Simulation summary

Task: estimate the r2SCAN result for GdBiV2O8 [I-4m2].
Answer: modulus of rigidity (G) 43 GPa and Young's modulus (Y) 116 GPa

Q: What does r2SCAN+D4 give for Hg3S2O7 [C2]?
A: The formation energy from the elements is -1.02 eV atom⁻¹.

Q: What does r2SCAN give for CsRbBi2 [P212121]?
A: The atomic volume is 49.7 Å³ per atom.

Q: What does r2SCAN+rVV10 give for Au2Al3 [P-3m1]?
A: The ρ_calc is 9.02 g cm⁻³, the energy above the convex hull of competing phases is 92 meV atom⁻¹, the cohesive energy is 4.11 eV atom⁻¹ and the D(EF) is 0.26 per eV per atom.

Q: What does an independent-particle absorption spectrum (r2SCAN+rVV10, shifted to HSE06's gap) give for K2Cu2SeS [P-6m2]?
A: The calculated energy of the absorption threshold above the fundamental gap is 0.02 eV, the birefringence (λ = 589 nm) is 0.596 and the index of refraction at 589 nm is 2.51.

Task: estimate the r2SCAN result for LuYGaSbO7 [P4122].
Answer: formation energy from the elements -2.81 eV atom⁻¹

Q: What does r2SCAN+rVV10 give for Tb4Mn3GeO14 [R-3m]?
A: The ρ_calc is 7.48 g cm⁻³ and the energy above the convex hull of competing phases is 0 meV atom⁻¹.

Q: What does r2SCAN+rVV10 give for Zn3Ga2Te4 [Pmm2]?
A: The ρ_calc is 5.54 g cm⁻³, the energy above the convex hull of competing phases is 38 meV atom⁻¹ and the cohesive energy is 2.76 eV atom⁻¹.

Task: estimate the r2SCAN+rVV10 result for LiZn3AlO8H8Br4Cl2 [P1].
Answer: compression modulus 26 GPa

Task: estimate the r2SCAN+rVV10 result for Bi2OF4 [R-3m].
Answer: net magnetization 0.00 μB per atom

Task: estimate the r2SCAN result for CaNbN2 [R-3m].
Answer: compression modulus 206 GPa

Q: What does r2SCAN+rVV10, quasi-harmonic to first order give for CrCd3Al28Sb32 [P-43m]?
A: The average linear thermal expansion coefficient at 300 K (dispersion-corrected r2SCAN) is 4.3 10⁻⁶/K, the linear thermal expansivity α averaged from 300 K to 1000 K using the r2SCAN meta-GGA is 4.9 10⁻⁶/K, the average Grüneisen parameter at 300 K (r2SCAN) is 0.54 and the thermal pressure coefficient αK_T at 300 K calculated with r²SCAN is 0.70 MPa/K.